DFT results

Compound, Space group, Method, Electron density of states mass [m_e], Effective density of conduction states at 300 K [per cm³], Distance to the next conduction band of its spin [eV], Distance to the conduction bottom of the other spin [eV], Hole mass [m_e], Hole density of states mass [m_e]
CoK3O3, P63/m, r2SCAN+U, 22, 2.7e+21, 0.00, 0.10, 19, 19